Simulation summary

## TiHf3Se5Te3 (space group P3m1)
rVV10 results
lowest optical phonon at the zone centre (negative if imaginary): 14.40 cm⁻¹

## VCu3S3Se (space group R3m), ε_[11-20] = +1.5%, uniaxial
AM05+U results
theoretical smallest direct gap: 1.622 eV

## LiYSe2 (space group P4/mmm)
hybrid DFT (HSE06) results
theoretical band gap: 0.96 eV

## AuPtPd2 (space group P4/mmm)
DFT-PBEsol results
density of states within about 0.2 eV of the Fermi level: 1.569 states/eV per atom
mean Fermi velocity: 2.683 10⁵ m/s
shear modulus (Hill average): 51.79 GPa
Young's modulus (Hill average): 143.8 GPa
elastic constant C11: 306.7 GPa
elastic constant C12: 148.1 GPa

## Zr2SSeTe2 (space group Pm)
r2SCAN+rVV10 results
volume: 27.7 Å³ per atom

## ordered GaAs0.8Sb0.2 (space group R3m)
SevenNet-0 (machine-learned potential) results
shear modulus (Hill average): 21.46 GPa
Young's modulus (Hill average): 56.55 GPa
elastic constant C11: 84.42 GPa
elastic constant C12: 37.12 GPa
elastic constant C13: 33.29 GPa
elastic constant C33: 87.96 GPa

## WTa3N4 (space group P-6m2)
DFT-PBEsol results
energy of formation: -1.06 eV per atom

## cubic ReO3, external pressure of 12 GPa
DFT-PBEsol results
remark: without LO-TO splitting
top optical phonon: 800 cm⁻¹

## GdVO4 (space group P4/nbm), -1% uniaxial strain along [110]
MACE-MPA-0+D3(BJ) (machine-learned potential) results
lowest optical phonon at the zone centre (negative if imaginary): 82.01 cm⁻¹

## Bi2MgO6 (space group P-31m)
EV93 results
mean electron mass: 0.22 electron masses

## MgBaS2O8 (space group R-3)
DFT-PBEsol results
shear modulus (Hill average): 34.90 GPa
Young's modulus (Hill average): 86.48 GPa
elastic constant C11: 117.0 GPa
elastic constant C12: 30.76 GPa
elastic constant C13: 37.49 GPa

## VMo2AlC2 (space group P63/mmc)
DFT (r2SCAN) results
density: 6.920 g/cm³
mean distance to the nearest neighbour: 2.213 Å
lattice constant a: 2.962 Å
lattice constant c: 18.55 Å
mean distance from the V site to its 6 nearest neighbours: 2.094 Å

## Zr3N4 (space group R-3m), +0.8% (0001) biaxial strain
DFT-PBEsol results
lowest optical phonon at the zone centre (negative if imaginary): 85.31 cm⁻¹
mean lattice thermal conductivity at 300 K: 6.426 W/(m K)
lattice thermal conductivity across the c axis at 300 K: 6.781 W/(m K)
lattice thermal conductivity along the c axis at 300 K: 5.714 W/(m K)
mean lattice thermal conductivity at 300 K with a single isotope of each element: 6.475 W/(m K)

## NaCl-type ScS, ε_[110] = +3.6%, uniaxial
HSEsol results
lowest optical phonon at the zone centre (negative if imaginary): 325.8 cm⁻¹

## AgSeO4 (space group P-1)
DFT (r2SCAN) results
volume: 15.4 Å³ per atom

## Ba2Y2LiAg3 (space group I4mm), -1.5% uniaxial strain along [001]
DFT-PBEsol results
volume: 27.4 Å³ per atom

## Y2CN2O2 (space group P63/mmc), +2.25% uniaxial strain along [0001], other dimensions held
DD-r2SCANH results
theoretical band gap: 6.23 eV

## Ga2PdNiTi2 (space group P-6m2), external pressure of 12 GPa
DFT (r2SCAN) results
volume: 13.4 Å³ per atom

## NiSrTeO6 (space group P312), +3.6% (0001) biaxial strain
PBEsol+U results
mean electronic relative permittivity: 5.679
long-wavelength refractive index (mean over directions): 2.383

## HgLiKF6 (space group P312)
DFT (r2SCAN) results
volume: 16.1 Å³ per atom

## AlGa3P2Sb2 (space group P3m1), ε_[11-20] = +2%, uniaxial
DFT-PBEsol results
density of states within about 0.2 eV of the Fermi level: 0.054 states/eV per atom
energy relative to the unstrained cell: 2.691 meV/atom
uniaxial stress, positive in tension: 1.759 GPa

## RhHfLiGe (space group F-43m)
WC results
volume: 14.8 Å³ per atom

## Ba2SbNbO6 (space group C2/m)
MACE-MPA-0+D3(BJ) (machine-learned potential) results
lowest optical phonon at the zone centre (negative if imaginary): -88.13 cm⁻¹

## ordered MgTe0.5Se0.5 (space group Pmc2_1)
PBE0 results
remark: doubtful: it includes the strain energy of another functional's geometry
energy of mixing from MgTe and MgSe in the P63mc structure: 13.12 meV/atom

## L12 Pd3Fe, +4.5% (110) biaxial strain
DFT (LDA) results
theoretical band gap: 0.00 eV
measured: unstrained Pd3Fe (Pm-3m): band gap = 0 eV (a metal, no gap)

## ordered GaP0.2As0.8 (space group I-4)
MACE-MPA-0 (machine-learned potential) results
bulk modulus: 70 GPa

## HgK2Br2Cl2 (space group C2/m)
r2SCAN+D3(BJ)-ATM results
remark: doubtful: it includes the strain energy of another functional's geometry
energy of formation: -1.59 eV per atom

## SnHgMg2 (space group Fm-3m)
DFT (r2SCAN) results
volume: 22.3 Å³ per atom

## Al3Ni2Nb (space group P4/mmm)
DFT (LDA) results
density of states within about 0.4 eV of the Fermi level: 0.412 states/eV per atom

## Li2CaSiSTe3 (space group Cm)
GW (G0W0 from r2SCAN) results
theoretical smallest direct gap: 2.338 eV

## NiV5 (space group P2/m), +1.5% (001) biaxial strain
hybrid DFT (HSE06) results
theoretical band gap: 0.00 eV

## ordered InSe2.5S0.5 (space group P1), ε_[001] = +1%, uniaxial
HSE06+D3(BJ) results
volume: 26.6 Å³ per atom